compound & case & functional & E$_{vac}$ − E$_{CBM}$ [eV] \\
\hline
KScSe2 & (11-20) film, about 14 Å thick (on the ordered crystal's own axes) & LDA & 3.23 \\